Calculations on n-type carriers in ordered Mg₀.₅Cd₀.₅Te [Cm] with HSE06 + SOC yield a Seebeck coefficient at 600 K (doping 1e+18 per cm³) of -345 μV/K, a Seebeck coefficient at 600 K (doping 1e+19 per cm³) of -163 μV/K and a Seebeck coefficient at 600 K (doping 1e+20 per cm³) of -51 μV/K.
With HSE06 + SOC, we obtain for ZnAs [Pbca] a undoped Seebeck coefficient (a, 600 K) of -304 μV/K, a undoped Seebeck coefficient (a, 900 K) of -218 μV/K, a undoped Seebeck coefficient (b, 600 K) of -452 μV/K, a undoped Seebeck coefficient (b, 900 K) of -316 μV/K, a undoped Seebeck coefficient (c, 600 K) of 55 μV/K and a undoped Seebeck coefficient (c, 900 K) of 47 μV/K.
With DFT-r2SCAN, we obtain for La₃AlVS₇ [P6₃] an energy above hull of 0.0 meV/atom, a cohesive energy of 5.51 eV/atom and a density of 4.33 g/cm³.
With DFT-r2SCAN, we obtain for Ga₇BN₈ [Cm] a strongest Raman line of 670 cm-1, a strongest Raman line percent of area of 12, a strongest Raman line efficiency of 89 ×10⁻⁹ per cm per sr, a total Raman efficiency of 710 ×10⁻⁹ per cm per sr and a mean electronic permittivity of 5.44.
With DFT-r2SCAN, we obtain for La₂WN₄ [Fddd] a highest polar longitudinal frequency of 813 cm-1.
With r2SCAN + SOC, we obtain for n-type carriers in AgCuZnSnSe₄ [I4̄] (remark: The undoped crystal's own electrons and holes change the coefficient by 10 μV/K or more up to 10¹⁸ per cm³ at 600 K and up to 10¹⁹ at 900 K, and the second set's often at heavier doping and lower temperature too. Those values hang on the gap, and on giving electrons and holes the same relaxation time. r2SCAN usually makes a gap too narrow. HSE06 gives these bands a gap of 0.75 eV) a highest power factor over relaxation time (300 K) of 3.6 ×10¹⁰ W/(m K² s), a highest power factor over relaxation time (600 K) of 12 ×10¹⁰ W/(m K² s) and a highest power factor over relaxation time (900 K) of 22 ×10¹⁰ W/(m K² s).
Calculations on CuScS₂ [P3m1] with DFT-r2SCAN yield a largest Pockels coefficient of 5.11 pm/V, a largest n3r of 146 pm/V and a largest n3r over the permittivity along the field of 12.2 pm/V.
Calculations on SrLaAuSe3 [Cmcm] with r2SCAN+rVV10 (remark: without LO-TO splitting) yield a top optical phonon of 179 cm-1.
With DFT-r2SCAN, we obtain for CaLaAl₃O₇ [Cmm2] (remark: signs depend on the cell's orientation) an electrons' part of the Pockels coefficient (r51) of -0.07 pm/V, an electrons' part of the Pockels coefficient (r42) of 0.08 pm/V, an electrons' part of the Pockels coefficient (r23) of 0.08 pm/V, an electrons' part of the Pockels coefficient (r33) of -0.04 pm/V and an electrons' part of the Pockels coefficient (r13) of -0.07 pm/V.
Calculations on NiSeO₃ [Pnma] with r2SCAN+U (remark: without LO-TO splitting) yield a top optical phonon of 780 cm-1.
Calculations on RbMnO₄ [Pnma] with DFT-r2SCAN yield a vibrational free energy (50 K) of 68 meV/atom, a vibrational free energy (100 K) of 63 meV/atom, a vibrational free energy (200 K) of 44 meV/atom, a vibrational free energy (298 K) of 18 meV/atom, a vibrational free energy (600 K) of -98 meV/atom and a vibrational free energy (1000 K) of -305 meV/atom.
With r2SCAN+rVV10, we obtain for BiCuS₂ [Pnma] a vibrational free energy (50 K) of 30 meV/atom, a vibrational free energy (100 K) of 25 meV/atom, a vibrational free energy (200 K) of 2 meV/atom, a vibrational free energy (298 K) of -31 meV/atom, a vibrational free energy (600 K) of -175 meV/atom and a vibrational free energy (1000 K) of -424 meV/atom.